First-principles data

| compound | system | functional | remark | result |
|---|---|---|---|---|
| clean tungsten (110) surface | reaction Si(OH)(OtBu)3 → Si(OH)(OtBu)2* + OtBu* (Si(OH)(OtBu)3 = tris(tert-butoxy)(hydroxy)silane), 1.13 nm² of surface per supercell | RPBE//r²SCAN+rVV10 | r2SCAN+rVV10 missed its lab check on barriers; crowded by its periodic images | transition-state energy referenced to the reactants at infinite separation 1.62 eV |
| amorphous SiO2 surface with an OH density of 4.1 nm⁻² | reaction O-H* + RuCp2 → O-Ru(C5H5)* + CpH (RuCp2 = bis(cyclopentadienyl)ruthenium) at a full inhibitor layer of trimethoxy(propyl)silane (bound by Si(nPr)(OMe)3 + H* → SiC5H13O2* + CH4O; 2.8 per nm²), less one molecule per cell,, 1.45 nm² of surface per supercell | r²SCAN+rVV10 | not checked against measurements; one patch of a glass that a learned potential made; the slab has a lower form | transition-state energy referenced to the reactants at infinite separation 1.75 eV; reaction barrier from the adsorbed state 2.48 eV; transition-state energy difference between the inhibited and uninhibited surfaces (inhibited − uninhibited, each at its best site) 1.17 eV; E(adsorbed products) − E(separated reactants) 0.94 eV; overall reaction energy, separated reactants to separated products 1.96 eV |
| clean molybdenum (110) surface | reaction C4H9S* + H2O → BuSH + OH* at a full inhibitor layer of butanethiol (bound by BuSH → C4H9S* + ½ H2; 5.9 per nm²), 1.54 nm² of surface per supercell | r²SCAN+rVV10 | this method missed its lab check on layers' densities and losses; a higher saddle may lie on the way | transition-state energy referenced to the reactants at infinite separation 0.50 eV; largest barrier from a minimum on the path itself 0.42 eV |
| BSG (Si30B8O72, B:Si = 4:15) | reaction Si-O + HF → Si-F + H-O of one molecule with one Si-O bond, single 1.62 Å bond picked for low TS energy, attacked Si 4-fold coordinated by O, leaving O 2-fold coordinated by Si, bond angle at that O 130° | rev-vdW-DF2 on r²SCAN+rVV10 geometries | barely checked against measurements; the glass is a bond-switching model; probably about 0.2 eV too low, to judge by coupled cluster on molecules; the attacked bond doesn't fully break | ΔE‡ (relative to the separated gas molecule and glass) 0.65 eV; energy barrier relative to the most stable pre-reaction complex at the bond 1.04 eV |
| Si27C18O45H54 model of porous organosilicate glass (SiCOH) with two methyls for every three silicon atoms | reaction Si-O + HCl → Si-Cl + H-O of one molecule with one Si-O bond, scissile bond of 1.64 Å chosen to give a low-energy transition structure, attacked Si center bearing 3 O and 1 C, departing O 2-fold coordinated by Si with a bond angle of 133° | r²SCAN on r²SCAN+rVV10 geometries | barely checked against measurements; the glass is a bond-switching model; probably about 0.2 eV too low, to judge by coupled cluster on molecules; a higher saddle may lie on the way | ΔE‡ (relative to the separated gas molecule and glass) 1.05 eV; energy barrier relative to the most stable pre-reaction complex at the bond 1.31 eV |
| clean copper (111) surface | reaction [C4H9S]* + Hf(NEtMe)4 → NEtMe* + [C4H9S]Hf(NEtMe)3* (Hf(NEtMe)4 = tetrakis(ethylmethylamido)hafnium) at a full inhibitor layer of butanethiol (bound by BuSH → C4H9S* + ½ H2; 6.1 per nm²), 1.48 nm² of surface per supercell | r²SCAN+rVV10 | not checked against measurements; a higher saddle may lie on the way; a surface atom is drawn up, over an unknown barrier; an inhibitor lifts off the surface, over an unknown barrier; from a constrained structure, not a true saddle | transition-state energy referenced to the reactants at infinite separation 2.18 eV; reaction barrier from the adsorbed state 2.75 eV |
| clean ruthenium (0001) surface | reaction AlMe2(OiPr) → AlMe(OiPr)* + Me* (AlMe2(OiPr) = isopropoxodimethylaluminium) at a full inhibitor layer of aniline (bound by aniline → C6H6N* + ½ H2; 1.9 per nm²), less one molecule per cell,, 1.57 nm² of surface per supercell | optB88-vdW//r²SCAN+rVV10 | not checked against measurements; from a constrained structure, not a true saddle | transition-state energy referenced to the reactants at infinite separation -2.16 eV |
| non-crystalline Si3N4 with 4.3 surface NH2 and 4.3 surface NH per square nanometer | reaction [C2H3O2]* + HfCpCl3 → Cl* + [C2H3O2]Hf(C5H5)Cl2 (HfCpCl3 = trichloro(cyclopentadienyl)hafnium) at a full inhibitor layer of acetic acid (bound by AcOH + NH2* → C2H3O2* + NH3; 4.3 per nm²), 1.16 nm² of surface per supercell | HSE06-D3(BJ)//r²SCAN+rVV10 | not checked against measurements; from a constrained structure, not a true saddle; its edge-sharing tetrahedra may be unusually reactive; one patch of a glass that a learned potential made; the slab has a lower form; the true top may be higher | transition-state energy referenced to the reactants at infinite separation 0.34 eV; reaction barrier from the adsorbed state 1.37 eV |
| Cu2O(100) with 5.6 bridging OH per nm² (a model of copper's native oxide) | reaction HfCl4 → HfCl3* + Cl* at a full inhibitor layer of butanethiol (bound by BuSH + OH* → C4H9S* + H2O; 5.6 per nm²), less one molecule per cell,, 1.43 nm² cell | HSE06-D3(BJ)//r²SCAN+rVV10 | not checked against measurements; from a constrained structure, not a true saddle; the top may be a constrained point on the way into the layer | transition-state energy referenced to the reactants at infinite separation 0.31 eV; transition-state energy difference between the inhibited and uninhibited surfaces (inhibited − uninhibited, each at its best site) 1.59 eV |
| Si0.5Ge0.5(100)-(2×1), with one Cl on each dimer atom | reaction Si2H6 → SiH2(SiH3)* + H* (opening one of the surface's Si-Ge bonds), 1.22 nm² cell | r²SCAN+rVV10 | this method missed its lab check on barriers; a lower path may exist; one random arrangement of the alloy | transition-state energy referenced to the reactants at infinite separation 1.67 eV |
| a-SiC:H with 42 at.% H (modeled as Si40C44H60) | reaction Si-Si + H2 → Si-H + H-Si of one molecule with one Si-Si bond, mean value for 3 representative bonds | PBE0-D3(BJ) on r²SCAN+rVV10 geometries | barely checked against measurements; the glass is a bond-switching model; probably about 0.2 eV too low, to judge by coupled cluster on molecules; at some sites a higher saddle may lie on the way; at some sites the search may have missed a lower form | ΔE‡ (relative to the separated gas molecule and glass) 3.02 eV |
| hydroxylated m-ZrO2(-111) with 4.5 bridging OH/nm² | reaction [C2H3O2]* + MoO2Cl2 → Cl* + [C2H3O2]MoO2Cl* at a full inhibitor layer of acetic acid (bound by AcOH + OH* → C2H3O2* + H2O; 4.5 per nm²), less one molecule per cell,, 1.33 nm² of surface per supercell | r²SCAN+rVV10 | not checked against measurements; from a constrained structure, not a true saddle; the constraint may raise the top | transition-state energy referenced to the reactants at infinite separation -0.26 eV; reaction barrier from the adsorbed state 1.88 eV |